## hydroxylated hexagonal La2O3(0001) with 10.0 × 10¹⁴ OH per cm², band of the Mo-O stretch of O bonded to La and Mo (one mode per cell) at the reacting site after the step O-H* + MoO2Cl2 → O-MoO2Cl* + HCl, simulation cell of 1.2 nm²
rev-vdW-DF2 results
remark: not checked against measurements; one of several forms of this termination; the product may have lower forms
out-of-plane IR intensity per cell: 37 km/mol

## gas-phase silylation Co(tmeda)Cl2 + SiHCl3 → Co(SiCl3)(tmeda)Cl + HCl, tmeda: tetramethylethylenediamine
PBE0-D3(BJ)//ωB97X-D3(BJ) results
remark: not checked against measurements
enthalpy of activation at 298 K relative to the separated reactants on the quartet path: 136.4 kJ mol⁻¹

## theta-alumina, V_O–Hf_Al center, 0 charge state, total spin 1/2, 6-fold coordinated Al site (mean Al–O distance 1.93 Å) and 3-fold coordinated O site (mean O–Al distance 1.79 Å), approximate point group Cs
HSE06 results
total aluminum spin population: 0.29 electrons
total hafnium spin population: 0.48 electrons
total oxygen spin population: 0.24 electrons

## amorphous InGaZnO4 (a-InGaZnO4), O atom (bonded to 1 Ga and 3 Zn; 2.44 Å from the defect) at an O vacancy with one H 2.4 Å away (charge -1; as H on metal; the missing O was bonded to 3 In and 1 Ga; the metals nearest to the vacant site are Ga at 1.4 Å, In at 1.9 Å, In at 2.1 Å, In at 2.5 Å and Ga at 3.4 Å)
r2SCAN results
remark: such values missed their lab check; a learned potential made the glass; it may ionize in a larger cell; metals trap two of the electrons, and in HSE06 such forms are almost never as stable as charge +1
C_Q(¹⁷O): -3.29 MHz
quadrupole asymmetry parameter η: 0.23

## gas-phase oxygen transfer TaHCp2 + N2O → TaH(O)Cp2 + N2
PBE0-D3(BJ)//ωB97X-D3(BJ) results
remark: the same calculation in ωB97M-V missed its lab check on activation energies; strong spin-orbit coupling is left out; a far lower saddle may exist
Δ‡H at 298 K (triplet PES, referenced to separated reactants): 38.3 kJ mol⁻¹

## (10-10)-oriented β-phase Si3N4 with 3 Br in place of each of 1.5 N atoms per nm² of its originally bare surface, cell area 1.32 nm²
rev-vdW-DF2//r2SCAN+rVV10 results
remark: a rebuilt layer, which a real surface needn't reach
E_vac(modified) − E_vac(unmodified), each relative to the potential deep in the slab: -0.16 eV

## α-cristobalite SiO2(101) surface with 4.9 single silanol groups per nm², band of the O-C stretch of CH3 bonded to O (mixed with the Hf-O stretch of O bonded to C and Hf; the highest in wavenumber of 3 such; one mode per cell) at the reacting site before the step O-Hf(OMe)3* + H2S → O-Hf(OMe)2(SH)* + MeOH (earlier: Hf(OMe)4 monomer binds at O-H and loses OMe as MeOH), simulation cell of 1.6 nm²
PBEsol results
remark: such values missed their lab check in r2SCAN+rVV10
harmonic frequency: 1210 1/cm

## GeH3-H + H3O⁺(aq) (acid hydrolysis, Ge–H cleavage), extra explicit H2O: 3, etchant: 1 mol/L, pathway: direct, no adduct
DLPNO-CCSD(T)/CBS//B3LYP-D4 plus ωB97M-V/SMD solvation results
remark: this method missed its lab check; ωB97M-V's barriers for Ge and SiGe are far above those from measured etch rates
Gibbs free energy of activation ΔG‡ at 25 °C for the greatest climb from the reactants or any previously reached minimum: 154.8 kJ mol⁻¹
log10(k_Eyring/s⁻¹) per bond at 25 °C with 1 mol/L etchant: -14.3